First-principles data

The reaction [C3H2N2]H* + HfCl4 → [C3H2N2]HfCl3* + HCl at a full inhibitor layer of imidazole (bound by imidazole → C3H3N2* + ½ H2; 6.1 per nm²), less one molecule per cell, on bare Cu(111) slab (lateral cell area 1.48 nm², under 10 Pa of gas) was studied in transition-state theory on rev-vdW-DF2//r2SCAN+rVV10 (remark: not checked against measurements; with estimated vibrations), where its base-10 logarithm of the per-site net rate in s⁻¹ at 150 °C, assuming no competing reactions equals -12.8, its base-10 logarithm of the per-site net rate in s⁻¹ at 250 °C, assuming no competing reactions equals -10.4 and its base-10 logarithm of the per-site net rate in s⁻¹ at 350 °C, assuming no competing reactions equals -8.7.